[r2SCAN + T-matrix and Boltzmann transport] wurtzite ZnO (P63mc), interstitial As, charge +3, no free-carrier scattering, 1e20 defects/cm³ (remark: this method missed its lab check on dopants that give free carriers; the defect's scattering is probably a little low; its structure depends on the supercell's size): ⟨τph-def⁻¹⟩ at 1.5 THz = 120 ns⁻¹, ⟨τph-def⁻¹⟩ at 2 THz = 56 ns⁻¹, ⟨τph-def⁻¹⟩ at 3 THz = 160 ns⁻¹, ⟨τph-def⁻¹⟩ at 4 THz = 160 ns⁻¹